Compound  Space group  Functional  Result
RbLaPuBr6  P-31c, No. 163  r2SCAN+rVV10  magnitude of m_s(Pu) with SOC 5.26 μ_B; net spin moment μ_S from a spin-orbit calculation 5.85 μB per formula unit
ThNiAl  P-62m  DFT-r2SCAN  unscreened intraband plasma energy 2.76 eV; minimum unscreened plasma energy over polarizations 2.21 eV; lowest plasmon excitation energy 14.74 eV; −ε′/ε″ (633 nm) 0.19; solar absorptance of an opaque sample 39 %; visible light transmittance of a 10 nm film 20 %
SrAl3Si  I4mm  DFT-r2SCAN  absorption cross section per unit volume of a small sphere in water from 400 to 700 nm 11 μm²/μm³; absorption cross section per unit volume of a small sphere in water from 700 to 1350 nm 4.8 μm²/μm³
SrBi6O4(PO4)4  P-1, No. 2  DFT-r2SCAN  main component V_zz of the EFG tensor at Sr 4.40 ×10²¹ V/m²; EFG asymmetry parameter η at the Sr site 0.77; magnitude of e²qQ/h at the Sr site 32.4 MHz; highest nuclear quadrupole resonance frequency of strontium 5.13 MHz
KGdSiS4  P21, No. 4  r2SCAN+rVV10  C46 -0.4 GPa
BaY4S6  Cmcm, No. 63  DFT-r2SCAN  mean atomic volume 24.1 A^3/atom
LiEuLuS3  C2/m  DFT-r2SCAN  mean Bader effective charge Q_B of Li 0.89 e; mean Bader effective charge Q_B of Eu 1.52 e; mean Bader effective charge Q_B of Lu 1.97 e; mean Bader effective charge Q_B of S -1.46 e
TlAgZrF6  P312, No. 149  DFT-r2SCAN  mean atomic volume 19.6 A^3/atom
C7H15NO5  P21  r2SCAN+rVV10  N 2p PDOS per atom integrated over occupied states 3.7; centre of gravity of the occupied N 2p states with respect to the top of the valence band -7.04 eV
CaLa4Mg2  R-3m  DFT-r2SCAN  C11 52.1 GPa; C12 19.9 GPa; C13 10.8 GPa; C33 64.0 GPa; C44 12.3 GPa; C14 6.9 GPa
Nb2V5W4  P-1, No. 2  DFT-r2SCAN  electronic DOS at the Fermi energy 1.00 per eV per atom
CrPd12Ag3  P4/mmm, No. 123  DFT-r2SCAN  E_f -0.06 eV/atom